rhombohedral Ga6NP4As (R3, #146) | hybrid DFT (HSE06) | m_e*: 0.13 m_e
trigonal YSiTe3 (P-31m, #162), two-dimensional crystal, 3 ML | HISS | m_e*: 0.31 m_e